Calculated properties

At the r²SCAN-D4/SMD//B3LYP-D4 level, In–P oxidation by H2O2(aq) in InP modeled as the InCl2(H2O)-PH2 cluster (stepwise oxidative pathway, 1 M etchant, 3 added explicit waters) (remark: this method missed its lab check; includes the metal's uptake of water; the metal may hold too few waters) shows a relative Gibbs energy of the pre-reactive complex (25 °C, separated reactants as zero) of 7.9 kJ mol⁻¹, a Gibbs energy at 25 °C of the hydrogen-transfer transition state TS1 with respect to the infinitely separated reactants of 68.8 kJ mol⁻¹, a Gibbs energy of the first intermediate relative to the separated reactants (with the bond whole and no new group other than water on the metal, 25 °C) of 22.8 kJ/mol, a Gibbs free energy of TS2 (In–O bond formation with H transfer) relative to the separated reactants at 25 °C of 66.6 kJ mol⁻¹, a Gibbs free energy of the second intermediate (bond intact, new non-water ligand on the metal) relative to the separated reactants at 25 °C of 16.3 kJ mol⁻¹ and a Gibbs energy of the third transition state relative to the separated reactants (P-O forms, In-P breaks and O-O breaks, 25 °C) of 54.0 kJ/mol. According to ωB97X-D3(BJ), gaseous (SiH2O)3⁺ (doublet, cation of: cyclotrisiloxane) has a minimum stockholder (Hirshfeld) spin population summed over the atoms of one SiH2 group of 0.01 and a maximum Hirshfeld α − β electron population of any one SiH2 group of 0.84. At the DFT-r2SCAN level, Sn on Ga's site with added H near the interface of amorphous SiO2 on amorphous InGaZnO4 (2.6 Å into the amorphous InGaZnO4 from interface 1) (remark: one site in one model; not checked against measurements) shows an energy of reaction for passivation, atoms referenced to H2 molecules, Fermi energy at midgap of a-InGaZnO4 (negative = exothermic) of -1.19 eV. At the r²SCAN+rVV10 level, the reaction Mo(CO)6 → Mo(CO)5* + CO at a full inhibitor layer of butanal (bound by butanal → C4H8O*; 0.9 per nm²) on non-crystalline Si3N4 with 4.3 surface NH2 and 4.3 surface NH per square nanometer (1.16 nm² surface unit cell) (remark: one patch of a glass that a learned potential made; the slab has a lower form) shows a d(Mo–N) of the reacting pair at the TS of 2.85 angstrom and a d(Mo–C) of the reacting pair at the TS of 2.74 angstrom. At the r²SCAN+rVV10 level, a free-standing (010) film of 6 cation layers cut from polar orthorhombic (Pca21) HfO2 (polar axis c, with 2 H2O taken up on each face per 26 Å² cell) (remark: not checked against measurements) shows a relative energy (references: bulk monoclinic P21/c and free H2O, 0 K) of 7.0 meV per cation and an E_rel of the parent crystal (reference: bulk monoclinic P21/c) of 44.8 meV per cation. At the rev-vdW-DF2 level, cyclo-CCH(O)CH2CH2CCHCH2CH2_ads at the Rh(211) surface shows a Bader charge on the adsorbate (net) of -0.80 e, an adsorbate-induced work function change, one adsorbate per 1.07 nm² of -0.82 eV and a wavenumber of the stiffest harmonic adsorbate mode of 2965 cm-1. According to LAK ΔSCF on r²SCAN geometries, an O atom (neighbours Ga at 1.85 Å (which has 4 O), Zn at 1.90 Å (4 O), Zn at 1.97 Å (4 O)) in amorphous oxide with a metal composition of In:Ga:Zn = 1:1:4 (quenched sample no. 2, free of defects) (remark: not checked against measurements; a learned potential made the glass) has an O 1s chemical shift in binding energy, referenced to the average of all O sites in the defect-free film of 0.34 eV. At the B2GP-PLYP-D3(BJ)//ωB97X-D3(BJ) level, gaseous TeF2 (name: tellurium difluoride) shows an EA (adiabatic) of 2.28 eV. At the DFT-HSE06 level, Mg2Ga (P-62c) (after r2SCAN structural relaxation) shows an average Fermi velocity of 7.81 ×10⁵ m/s. According to B3LYP-D4/C-PCM, the intermediate for In-N bond breaking in aqueous HBr etching of InN (cluster model InCl2(H2O)-NH2) (3 further explicit waters, etchant at 1 mol/L, its parts already together, a path on which the metal first binds the new group; at this point: with the bond whole and a new group other than water on the metal) has an In–N(leaving group) distance of 2.269 angstrom, a d(In–Br) of the new bond of 2.638 angstrom and an angle between the newly formed bond and the leaving-group bond of 92 °. At the HISS level, a near-interface Si DB (three Si back bonds) with extra H in Al2O3/Si(001) (interface 1 (Al2O3 on the upper Si(001) face), 0.9 Å into the Si) (remark: one site in one model; shallow levels aren't counted; a lower structure may be missing) shows a thermodynamically stable charge state across the entire band gap of Si of 0.00 e. According to DFT-r2SCAN, a pair made of a substitutional As impurity at the Si site and a substitutional N impurity at the O site in quartz (SiO2) (P3221) (defect charge of 0) (remark: such values missed their lab check) has an initial-state ΔE_B(O 1s), defective minus perfect crystal, for a single atom 2.2 Å from the defect centre (lower signed value of 2 site types there) of 0.74 eV, an initial-state chemical shift of the oxygen 1s binding energy, referenced to the perfect lattice, for the atom with the higher value of 2 distinct kinds lying 2.2 Å from the centre of the defect of 0.80 eV, an initial-state ΔBE(O 1s) vs. defect-free crystal (single atom at r = 2.3 Å from defect center) of 0.81 eV, an initial-state ΔBE(Si 2p) vs. defect-free crystal (single atom at r = 2.3 Å from defect center) of -0.52 eV, an initial-state ΔBE(O 1s) vs. defect-free crystal (single atom at r = 3.0 Å from defect center) of -0.19 eV and an initial-state ΔBE(Si 2p) vs. defect-free crystal (single atom at r = 3.2 Å from defect center) of 0.23 eV. At the HSE06 ΔSCF on r²SCAN+rVV10 geometries level, a C atom (bonded to 2 H and 2 C; C-C 1.51 to 1.52 Å) of gaseous butanol (BuOH) (isolated molecule) shows a C 1s ionization potential (IP, relative to vacuum, aligned to one experimental line) of 290.51 eV and an E_B(C 1s) − E_B(C 1s of C bonded to 4 H in gas-phase CH4) of -0.33 eV. According to DFT-r2SCAN, the asymmetric 61.9° grain boundary (1 -5 5)/(-7 -1 1) (Σ17) in fcc Al has a site-to-nucleus distance of the largest interstitial site of 2.32 angstrom. According to r²SCAN ΔSCF on r²SCAN+rVV10 geometries, a Si atom (bonded to 2 Cl, and to 2 Ru of the surface) of intact adsorbed SiCl2 on clean RuAl(110) (surface concentration Γ = 1.00 nm⁻²) (remark: not checked against measurements; at best metastable, as a reacted form is lower) has a work-function-corrected Si 2p3/2 binding energy shift vs. Si with 2 bonded Cl neighbours in SiCl2 vapour (Φ of the adsorbate-free surface added) of -4.42 eV, a Si 2p3/2 BE shift due to initial-state effects, relative to Si with bonds to 2 Cl in SiCl2 vapor, with the adsorbate-free surface's WF added of -0.74 eV and a Si 2p3/2 binding-energy shift due to final-state effects, relative to silicon bonded to 2 chlorine atoms in gaseous SiCl2, after adding the work function of the surface without adsorbates of -3.68 eV. According to HSE06 on r²SCAN+rVV10 geometries, a free-standing (100) film of 6 cation layers cut from polar orthorhombic (Pca21) ZrO2 (polar axis c, with 2 × (O replaced by 2 F) on each face per 26 Å² cell) (remark: not checked against measurements; the k-mesh can miss a band edge) has an ionization energy averaged over both surfaces of 10.35 eV, an EA (average of both surfaces) of 4.68 eV and a computed E_gap (counting any surface states) of 5.7 eV. At the rev-vdW-DF2 level, the (10-11) surface of NbSi2 (P6422) (outer planes as cut: Nb/NbSi/Si/Si at depths of 0.0/0.6/1.1/1.7 Å) (remark: not checked against measurements) shows a WF of 3.7 eV. When NbSi2 (P6222) is measured, the work function is 4.18 eV (298 K). According to harmonic transition-state theory on RPBE//rev-vdW-DF2, H loss from Si2H6* to give SiH3SiH2* and H* on the Si-terminated (111) facet of C54-type TiSi2 already carrying 8.8 Si adatoms per nm² (1.36 nm² surface supercell) has a log10 k_b (s⁻¹ per site, unit coverages) at 300 °C of 0.0 and a log10 of the fraction of gas-phase collisions with the surface that lead to reaction at 300 °C of -13.3. At the ωB97X-D3(BJ) level, gaseous W(CO)3(NH3)⁺ (doublet, cation of: amminetricarbonyltungsten) shows a ZPVE of 1.734 eV. According to DFT-HSE06, diffusion of the pair of substitutional As and a vacancy on Si sites along the Σ5 (310)[001] symmetric tilt grain boundary in diamond-cubic Si (charge 0) (remark: not checked against measurements) has a migration energy barrier in the [001] direction of 2.46 eV, a migration energy barrier in the [1-30] direction of 2.46 eV, a migration barrier along the easiest direction, referenced to bulk of 1.29 eV and a migration barrier in the easiest direction minus the bulk's, plus the segregation energy of 0.16 eV. At the harmonic transition-state theory on optB88-vdW//rev-vdW-DF2 level, the dissociation of adsorbed C2H5 into adsorbed CH3 and CH2 on the Si-terminated TaSi2(10-12) surface (remark: the same calculation in rev-vdW-DF2 missed its lab check on barriers) shows a log10 k_fwd (s⁻¹) at 200 °C of -5.9, a log10 k_fwd (s⁻¹) at 300 °C of -2.6 and a log10 k_fwd (s⁻¹) at 400 °C of -0.2. At the r²SCAN+rVV10 level, HCl/anatase-TiO2(101) (coverage 0.9 nm⁻², clean starting surface) (surface unit cell of 1.16 nm²) shows a mean Bader charge before modification of surface Ti bonded to 1 Cl of the added atoms of 2.29 e, a mean atoms-in-molecules (AIM) Bader charge after the modification for surface Ti having 1 added Cl in its coordination shell of 2.31 e, an average backbond length to O before the modification for surface Ti bound to 1 of the added Cl (intact backbonds only) of 1.912 angstrom and a mean Ti–O back-bond length after modification, intact back bonds of surface Ti bonded to 1 added Cl of 1.987 angstrom. According to r²SCAN+rVV10, 6-atom In cluster on a free-standing MoS2 monolayer with 1/16 of the top-layer S atoms removed (lowest-energy 3D or upright configuration) has a r_min(In-In) within the cluster of 2.90 angstrom, a shortest interatomic distance to S in the surface of 2.72 angstrom, a Q_Bader of the cluster of 1.36 e, a total Hirshfeld spin moment of the cluster of 0.0 μ_B and a cluster/support interaction energy with the isolated cluster kept at its adsorbed geometry (positive for attraction) of 4.90 eV. At the DFT-r2SCAN level, the V_O+H complex in a-GaZnO with Ga:Zn = 5:1 (Ga–H configuration (1.55 Å), 2.71 Å between H and the closest O, charge state q = 0) (remark: a learned potential made the glass) shows a Bader charge on H of -0.37 e.